First-principles data

1. tungsten tetraboride (WB4) (P6_3/mmc, #194): RPBE//rev-vdW-DF2 (remark: not checked against measurements) Gibbs free energy of formation at 200 °C (harmonic approximation) -0.239 eV atom⁻¹, Gibbs free energy of formation at 300 °C (harmonic approximation) -0.239 eV atom⁻¹, Gibbs free energy of formation at 400 °C (harmonic approximation) -0.240 eV atom⁻¹
2. Ti4P3 (I-43d): RPBE//rev-vdW-DF2 (remark: not checked against measurements) ΔGf at T = 200 °C (harmonic, reference states: solid Ti, black P) -1.118 eV atom⁻¹, ΔGf at T = 300 °C (harmonic, reference states: solid Ti, black P) -1.113 eV atom⁻¹, ΔGf at T = 400 °C (harmonic, reference states: solid Ti, black P) -1.109 eV atom⁻¹
3. cubic aluminum phosphide: optB88-vdW//rev-vdW-DF2 (remark: not checked against measurements; has imaginary modes) ΔGf at T = 200 °C (harmonic, reference states: solid Al, black P) -0.741 eV atom⁻¹, ΔGf at T = 300 °C (harmonic, reference states: solid Al, black P) -0.737 eV atom⁻¹, ΔGf at T = 400 °C (harmonic, reference states: solid Al, black P) -0.732 eV atom⁻¹
4. Magnéli phase Ti7O13: optB88-vdW//rev-vdW-DF2 (remark: not checked against measurements; has imaginary modes; open d shells are described poorly without a U; a lower electronic state may exist) ΔfG at T = 200 °C, harmonic, referenced to Ti(s) + O2(g) at p(O2) = 1 bar -2.984 eV atom⁻¹, ΔfG at T = 300 °C, harmonic, referenced to Ti(s) + O2(g) at p(O2) = 1 bar -2.924 eV atom⁻¹, ΔfG at T = 400 °C, harmonic, referenced to Ti(s) + O2(g) at p(O2) = 1 bar -2.865 eV atom⁻¹
5. trimolybdenum phosphide (Mo3P) (I-42m, #121): optB88-vdW//rev-vdW-DF2 (remark: not checked against measurements) ΔGf at T = 200 °C (harmonic, reference states: solid Mo, black P) -0.311 eV atom⁻¹, ΔGf at T = 300 °C (harmonic, reference states: solid Mo, black P) -0.311 eV atom⁻¹, ΔGf at T = 400 °C (harmonic, reference states: solid Mo, black P) -0.311 eV atom⁻¹
6. Pd5Al3 (Pbam): r2SCAN+rVV10//rev-vdW-DF2 (remark: not checked against measurements; counts from a falsely ferromagnetic state of an element) Gibbs free energy of formation at 200 °C (harmonic approximation) -0.847 eV atom⁻¹, Gibbs free energy of formation at 300 °C (harmonic approximation) -0.847 eV atom⁻¹, Gibbs free energy of formation at 400 °C (harmonic approximation) -0.846 eV atom⁻¹
7. Sc4C3 (I-43d): r2SCAN+rVV10//rev-vdW-DF2 (remark: not checked against measurements; counts from a magnetic state of an element, which rev-vdW-DF2 finds nonmagnetic) Gibbs free energy of formation at 200 °C (harmonic approximation) -0.691 eV atom⁻¹, Gibbs free energy of formation at 300 °C (harmonic approximation) -0.689 eV atom⁻¹, Gibbs free energy of formation at 400 °C (harmonic approximation) -0.688 eV atom⁻¹
8. Zr3P (P4_2/n, #86): rev-vdW-DF2 (remark: not checked against measurements) ΔGf at T = 200 °C (harmonic, reference states: solid Zr, black P) -0.880 eV atom⁻¹, ΔGf at T = 300 °C (harmonic, reference states: solid Zr, black P) -0.875 eV atom⁻¹, ΔGf at T = 400 °C (harmonic, reference states: solid Zr, black P) -0.869 eV atom⁻¹
9. Pd8Al21 (I4_1/a, #88): r2SCAN+rVV10//rev-vdW-DF2 (remark: not checked against measurements; counts from a falsely ferromagnetic state of an element) Gibbs free energy of formation at 200 °C (harmonic approximation) -0.541 eV atom⁻¹, Gibbs free energy of formation at 300 °C (harmonic approximation) -0.540 eV atom⁻¹, Gibbs free energy of formation at 400 °C (harmonic approximation) -0.538 eV atom⁻¹
10. Ta6Zn7 (R-3m, #166): optB88-vdW//rev-vdW-DF2 (remark: not checked against measurements) Gibbs free energy of formation at 200 °C (harmonic approximation) -0.034 eV atom⁻¹, Gibbs free energy of formation at 300 °C (harmonic approximation) -0.026 eV atom⁻¹, Gibbs free energy of formation at 400 °C (harmonic approximation) -0.019 eV atom⁻¹
11. zirconium dodecaboride (ZrB12) (Fm-3m, #225): RPBE//rev-vdW-DF2 (remark: not checked against measurements) Gibbs free energy of formation at 200 °C (harmonic approximation) -0.224 eV atom⁻¹, Gibbs free energy of formation at 300 °C (harmonic approximation) -0.226 eV atom⁻¹, Gibbs free energy of formation at 400 °C (harmonic approximation) -0.227 eV atom⁻¹
12. L12 TiZn3 (Pm-3m): r2SCAN+rVV10//rev-vdW-DF2 (remark: not checked against measurements) Gibbs free energy of formation at 200 °C (harmonic approximation) -0.201 eV atom⁻¹, Gibbs free energy of formation at 300 °C (harmonic approximation) -0.195 eV atom⁻¹, Gibbs free energy of formation at 400 °C (harmonic approximation) -0.189 eV atom⁻¹
13. Rh3Si4 (Pnma, #62): RPBE//rev-vdW-DF2 (remark: not checked against measurements) Gibbs free energy of formation at 200 °C (harmonic approximation) -0.689 eV atom⁻¹, Gibbs free energy of formation at 300 °C (harmonic approximation) -0.689 eV atom⁻¹, Gibbs free energy of formation at 400 °C (harmonic approximation) -0.689 eV atom⁻¹
14. vanadium pentachloride (VCl5) (P-1, #2): RPBE//rev-vdW-DF2 (remark: not checked against measurements; has imaginary modes) ΔfG at T = 200 °C, harmonic, referenced to V(s) + Cl2(g) at p(Cl2) = 1 bar -0.568 eV atom⁻¹, ΔfG at T = 300 °C, harmonic, referenced to V(s) + Cl2(g) at p(Cl2) = 1 bar -0.504 eV atom⁻¹, ΔfG at T = 400 °C, harmonic, referenced to V(s) + Cl2(g) at p(Cl2) = 1 bar -0.442 eV atom⁻¹
15. Co2Al9 (P2_1/c, #14): RPBE//rev-vdW-DF2 (remark: not checked against measurements) Gibbs free energy of formation at 200 °C (harmonic approximation) -0.292 eV atom⁻¹, Gibbs free energy of formation at 300 °C (harmonic approximation) -0.288 eV atom⁻¹, Gibbs free energy of formation at 400 °C (harmonic approximation) -0.284 eV atom⁻¹
16. ditungsten boride (W2B) (I4/mcm, #140): optB88-vdW//rev-vdW-DF2 (remark: not checked against measurements) Gibbs free energy of formation at 200 °C (harmonic approximation) -0.241 eV atom⁻¹, Gibbs free energy of formation at 300 °C (harmonic approximation) -0.244 eV atom⁻¹, Gibbs free energy of formation at 400 °C (harmonic approximation) -0.247 eV atom⁻¹
17. B2 IrAl (Pm-3m): r2SCAN+rVV10//rev-vdW-DF2 (remark: not checked against measurements) Gibbs free energy of formation at 200 °C (harmonic approximation) -0.994 eV atom⁻¹, Gibbs free energy of formation at 300 °C (harmonic approximation) -0.989 eV atom⁻¹, Gibbs free energy of formation at 400 °C (harmonic approximation) -0.984 eV atom⁻¹
18. WAl12 (Im-3, #204): rev-vdW-DF2 (remark: not checked against measurements) Gibbs free energy of formation at 200 °C (harmonic approximation) -0.074 eV atom⁻¹, Gibbs free energy of formation at 300 °C (harmonic approximation) -0.072 eV atom⁻¹, Gibbs free energy of formation at 400 °C (harmonic approximation) -0.069 eV atom⁻¹
19. Rh2B (Pnma, #62): RPBE//rev-vdW-DF2 (remark: not checked against measurements) Gibbs free energy of formation at 200 °C (harmonic approximation) -0.248 eV atom⁻¹, Gibbs free energy of formation at 300 °C (harmonic approximation) -0.253 eV atom⁻¹, Gibbs free energy of formation at 400 °C (harmonic approximation) -0.259 eV atom⁻¹
20. α-zinc phosphide: r2SCAN+rVV10//rev-vdW-DF2 (remark: not checked against measurements) ΔGf at T = 200 °C (harmonic, reference states: solid Zn, black P) -0.272 eV atom⁻¹, ΔGf at T = 300 °C (harmonic, reference states: solid Zn, black P) -0.274 eV atom⁻¹, ΔGf at T = 400 °C (harmonic, reference states: solid Zn, black P) -0.277 eV atom⁻¹
21. tungsten oxytrichloride (WOCl3) (P4_2/mnm, #136): r2SCAN+rVV10//rev-vdW-DF2 (remark: not checked against measurements; has imaginary modes) harmonic free energy of formation at 200 °C from solid W and O2 gas at 1 bar and Cl2 gas at 1 bar -1.155 eV atom⁻¹, harmonic free energy of formation at 300 °C from solid W and O2 gas at 1 bar and Cl2 gas at 1 bar -1.091 eV atom⁻¹, harmonic free energy of formation at 400 °C from solid W and O2 gas at 1 bar and Cl2 gas at 1 bar -1.027 eV atom⁻¹
22. cobalt(II) iodide (CoI2) (C2/m, #12): rev-vdW-DF2 (remark: not checked against measurements; open d shells are described poorly without a U) ΔfG at T = 200 °C, harmonic, referenced to Co(s) + I2(g) at p(I2) = 1 bar -0.021 eV atom⁻¹, ΔfG at T = 300 °C, harmonic, referenced to Co(s) + I2(g) at p(I2) = 1 bar 0.030 eV atom⁻¹, ΔfG at T = 400 °C, harmonic, referenced to Co(s) + I2(g) at p(I2) = 1 bar 0.079 eV atom⁻¹
23. hexagonal tungsten carbide (P-6m2, #187): rev-vdW-DF2 (remark: not checked against measurements) Gibbs free energy of formation at 200 °C (harmonic approximation) -0.225 eV atom⁻¹, Gibbs free energy of formation at 300 °C (harmonic approximation) -0.223 eV atom⁻¹, Gibbs free energy of formation at 400 °C (harmonic approximation) -0.220 eV atom⁻¹
24. α-quartz silica: r2SCAN+rVV10//rev-vdW-DF2 (remark: not checked against measurements) ΔfG at T = 200 °C, harmonic, referenced to Si(s) + O2(g) at p(O2) = 1 bar -2.723 eV atom⁻¹, ΔfG at T = 300 °C, harmonic, referenced to Si(s) + O2(g) at p(O2) = 1 bar -2.660 eV atom⁻¹, ΔfG at T = 400 °C, harmonic, referenced to Si(s) + O2(g) at p(O2) = 1 bar -2.597 eV atom⁻¹
25. β-titanium trichloride (P6_3/mcm, #193): RPBE//rev-vdW-DF2 (remark: not checked against measurements; has imaginary modes; open d shells are described poorly without a U) ΔfG at T = 200 °C, harmonic, referenced to Ti(s) + Cl2(g) at p(Cl2) = 1 bar -1.248 eV atom⁻¹, ΔfG at T = 300 °C, harmonic, referenced to Ti(s) + Cl2(g) at p(Cl2) = 1 bar -1.190 eV atom⁻¹, ΔfG at T = 400 °C, harmonic, referenced to Ti(s) + Cl2(g) at p(Cl2) = 1 bar -1.134 eV atom⁻¹
26. B-niobium pentoxide: RPBE//rev-vdW-DF2 (remark: not checked against measurements; has imaginary modes) ΔfG at T = 200 °C, harmonic, referenced to Nb(s) + O2(g) at p(O2) = 1 bar -2.138 eV atom⁻¹, ΔfG at T = 300 °C, harmonic, referenced to Nb(s) + O2(g) at p(O2) = 1 bar -2.073 eV atom⁻¹, ΔfG at T = 400 °C, harmonic, referenced to Nb(s) + O2(g) at p(O2) = 1 bar -2.008 eV atom⁻¹
27. TiP-type hafnium phosphide: r2SCAN+rVV10//rev-vdW-DF2 (remark: not checked against measurements) ΔGf at T = 200 °C (harmonic, reference states: solid Hf, black P) -1.430 eV atom⁻¹, ΔGf at T = 300 °C (harmonic, reference states: solid Hf, black P) -1.425 eV atom⁻¹, ΔGf at T = 400 °C (harmonic, reference states: solid Hf, black P) -1.419 eV atom⁻¹
28. zirconium triiodide (ZrI3) (P6_3/mcm, #193): RPBE//rev-vdW-DF2 (remark: not checked against measurements; has imaginary modes) ΔfG at T = 200 °C, harmonic, referenced to Zr(s) + I2(g) at p(I2) = 1 bar -0.664 eV atom⁻¹, ΔfG at T = 300 °C, harmonic, referenced to Zr(s) + I2(g) at p(I2) = 1 bar -0.606 eV atom⁻¹, ΔfG at T = 400 °C, harmonic, referenced to Zr(s) + I2(g) at p(I2) = 1 bar -0.548 eV atom⁻¹
29. Pd2B (Pnnm, #58): optB88-vdW//rev-vdW-DF2 (remark: not checked against measurements; counts from a falsely ferromagnetic state of an element) Gibbs free energy of formation at 200 °C (harmonic approximation) -0.264 eV atom⁻¹, Gibbs free energy of formation at 300 °C (harmonic approximation) -0.267 eV atom⁻¹, Gibbs free energy of formation at 400 °C (harmonic approximation) -0.271 eV atom⁻¹
30. B2 RhAl (Pm-3m): r2SCAN+rVV10//rev-vdW-DF2 (remark: not checked against measurements) Gibbs free energy of formation at 200 °C (harmonic approximation) -1.133 eV atom⁻¹, Gibbs free energy of formation at 300 °C (harmonic approximation) -1.129 eV atom⁻¹, Gibbs free energy of formation at 400 °C (harmonic approximation) -1.125 eV atom⁻¹
31. rhombohedral molybdenum diboride: rev-vdW-DF2 (remark: not checked against measurements) Gibbs free energy of formation at 200 °C (harmonic approximation) -0.450 eV atom⁻¹, Gibbs free energy of formation at 300 °C (harmonic approximation) -0.450 eV atom⁻¹, Gibbs free energy of formation at 400 °C (harmonic approximation) -0.449 eV atom⁻¹
32. Ni2In-type Zr2Al: rev-vdW-DF2 (remark: not checked against measurements) Gibbs free energy of formation at 200 °C (harmonic approximation) -0.345 eV atom⁻¹, Gibbs free energy of formation at 300 °C (harmonic approximation) -0.341 eV atom⁻¹, Gibbs free energy of formation at 400 °C (harmonic approximation) -0.337 eV atom⁻¹